Calculated properties

formula; space group; system; method; remark; defect formation enthalpy ΔHf [eV]
orthorhombic Ga2Al2PAs3; Pmm2; neutral arsenic monovacancy (V_As) (site 2 of 2), 32-atom supercell, elemental reference states; DFT (PBEsol); -; 3.63
trigonal Sr3ZrAl2O9; P-3m1; neutral oxygen monovacancy (V_O) (next to 1 Al and 1 Zr), 45-atom supercell, elemental reference states; hybrid DFT (HSE06); doubtful: it includes the strain energy of another functional's geometry; -1.55
trigonal Ti2Pt2SSe7; P3m1; neutral sulfur antisite on the selenium site (S_Se) (site 2 of 7), 36-atom supercell, elemental reference states; PET-OMat-S (machine-learned potential); doubtful: it includes the strain energy of another functional's geometry; -0.21
monoclinic Si6GeSn5; Cm; neutral silicon antisite on the tin site (Si_Sn) (site 4 of 5), 36-atom supercell, elemental reference states; DFT (r2SCAN); -; -0.21
trigonal ScAl2N3; P3m1; neutral scandium antisite on the aluminum site (Sc_Al) (site 3 of 4), 48-atom supercell, elemental reference states; rev-vdW-DF2; doubtful: it includes the strain energy of another functional's geometry; -0.22
Hf2CuAs4; P-4m2; neutral As-on-Cu antisite, 28-atom cell, from the pure elements; PET-MAD-S 1.6 (machine-learned potential); -; 2.35
tetragonal Sr2MgIn7; P-4m2; neutral strontium antisite on the magnesium site (Sr_Mg), 40-atom supercell, elemental reference states; PET-MAD-S 1.6 (machine-learned potential); -; 0.34
tetragonal TaVPt6; P4/mmm; neutral platinum antisite on the tantalum site (Pt_Ta), 32-atom supercell, elemental reference states; MACE-MPA-0 (machine-learned potential); -; 1.52
trigonal CrMo3C2N2; P3m1; neutral molybdenum monovacancy (V_Mo) (next to 6 C), 32-atom supercell, elemental reference states; PET-MAD-S 1.6 (machine-learned potential); -; 3.83
Zr3PdNiCuAl3; P-6; neutral Ni-on-Zr antisite, 27-atom cell, from the pure elements; DFT (LDA); doubtful: it includes the strain energy of another functional's geometry; 2.26
hexagonal La2PtSe; P6_3/mmc; neutral platinum antisite on the selenium site (Pt_Se), 32-atom supercell, elemental reference states; DFT (r2SCAN); -; 2.40
W2MoN3; C2; neutral N vacancy, 36-atom cell, from the pure elements; DFT (PBEsol); -; 0.31
Fe2AlSi; Pm-3m; neutral Fe vacancy, 32-atom cell, from the pure elements; PET-OMat-S (machine-learned potential); -; 1.32
Mn2CoPd2Ni3; Pmm2; neutral Ni vacancy (next to 4 Mn, 2 Ni and 6 Pd), 32-atom cell, from the pure elements; DFT (PBEsol); -; 1.68
trigonal Hf3Se2Te4; P3m1; neutral hafnium monovacancy (V_Hf) (site 2 of 3), 36-atom supercell, elemental reference states; HSE06+D3(BJ); doubtful: it includes the strain energy of another functional's geometry; 5.81
tetragonal ScGeSe; P4/nmm; neutral selenium monovacancy (V_Se), 24-atom supercell, elemental reference states; PET-MAD-S 1.6 (machine-learned potential); -; 2.72
Sc3Zn2Ga; P-3m1; neutral Zn vacancy, 36-atom cell, from the pure elements; DFT (r2SCAN); -; 1.61
cubic Ag4BiSb; F-43m; neutral silver antisite on the antimony site (Ag_Sb), 48-atom supercell, elemental reference states; r²SCAN+rVV10; doubtful; -0.47
orthorhombic Ra2PdO3; Immm; neutral oxygen monovacancy (V_O) (next to 2 Pd), 30-atom supercell, elemental reference states; DFT (PBEsol); -; 2.95
tetragonal Cs2V5O13; I4mm; neutral neon in an interstitial position (Ne_i), 40-atom supercell, elemental reference states; DFT (r2SCAN); -; -0.04
Rb3LuP2O8; P-3m1; neutral P vacancy, 42-atom cell, from the pure elements; MACE-MPA-0 (machine-learned potential); -; 11.51
tetragonal Zr5Cu3; P4/mmm; neutral oxygen in an interstitial position (O_i), zirconium-rich, 32 atoms/cell; MACE-MPA-0 (machine-learned potential); doubtful: a label or description may not fit the structure that was computed; -4.42
Cd3HgZn2Se6; Cm; neutral Se vacancy (next to 2 Cd and 2 Zn), 36-atom cell, from the pure elements; rMS-RPBEl; doubtful: it includes the strain energy of another functional's geometry; 2.33
tetragonal ZrPd5As; P4/mmm; neutral arsenic antisite on the palladium site (As_Pd) (11-fold site), 28-atom supercell, elemental reference states; hybrid DFT (HSE06); doubtful: it includes the strain energy of another functional's geometry; 2.03
cubic HfRh3B; Pm-3m; neutral rhodium monovacancy (V_Rh), 35-atom supercell, elemental reference states; hybrid DFT (HSE06); doubtful: it includes the strain energy of another functional's geometry; 1.60
tetragonal TiAgCuAl9; P4mm; neutral silver antisite on the aluminum site (Ag_Al) (next to 8 Al and 4 Ti), 24-atom supercell, elemental reference states; DFT (PBEsol); -; 0.51
trigonal CdHg3Zn2S6; P3m1; neutral sulfur antisite on the mercury site (S_Hg) (site 3 of 3), 36-atom supercell, elemental reference states; DFT (r2SCAN); -; 2.28
Cd4SnS5; I4/mmm; neutral Cd vacancy (site 2 of 2), 50-atom cell, from the pure elements; DFT (PBEsol); -; 0.99
In3AlSb4; P3m1; neutral Sb-on-In antisite (site 1 of 3), 32-atom cell, from the pure elements; PET-OMat-S (machine-learned potential); -; 1.14
cubic ZrNi4Ga; F-43m; neutral zirconium monovacancy (V_Zr), 24-atom supercell, elemental reference states; PET-MAD-S 1.6 (machine-learned potential); -; 3.57
trigonal Sn12GeSiO16; P3m1; neutral lithium in an interstitial position (Li_i), 30-atom supercell, elemental reference states; DFT (r2SCAN); -; -0.42
tetragonal BaSr3Pd; I4mm; neutral interstitial barium (Ba_i), 25-atom supercell, elemental reference states; hybrid DFT (HSE06); doubtful: it includes the strain energy of another functional's geometry; 1.76